Calculated properties

Calculations on InYTe3 (Cmc2_1, orthorhombic) with DFT-HSE06 yield a theoretical band gap of 1.44 eV.
With DFT-HSE06, we obtain for orthorhombic GaLaO3 a theoretical band gap of 5.42 eV. Experimentally, it has a band gap of 4.4 eV (orthorhombic perovskite).
Calculations on perovskite HfCaO3 with DFT-HSE06 yield a theoretical band gap of 6.15 eV.
With r²SCAN+rVV10, we obtain for Zn3Te2Se (Cc, monoclinic) a theoretical band gap of 1.72 eV.
With r²SCANh, we obtain for PbO (P4/nmm, tetragonal) a theoretical band gap of 2.40 eV. When PbO (P4/nmm) is measured, the band gap is 1.92 eV (α-PbO litharge, tetragonal).
With DFT-r2SCAN, we obtain for Cs2NaVO4 (P21/m) a theoretical band gap of 4.37 eV.
Calculations on NiCo7Si16 (Fm-3m, cubic) with DFT-r2SCAN yield a theoretical band gap of 0.00 eV.
With G0W0 with spin-orbit coupling, we obtain for Zn2Ge2As3P (C2, monoclinic) a theoretical band gap of 1.31 eV.
Calculations on Ta4HfBa3O15 (Pc, monoclinic) with r²SCANh yield a theoretical band gap of 3.74 eV.
Calculations on Hg2MgSe3 (Imm2, orthorhombic) with DFT-HSE06 yield a theoretical band gap of 0.97 eV.
With r²SCAN+rVV10, we obtain for NiNd2Sb2 (P6_3mc, hexagonal) (remark: 4f levels left out) a theoretical band gap of 0.00 eV.
With HSEsol, we obtain for Pb2Rb2O3 (I2_13, cubic) a theoretical band gap of 2.42 eV.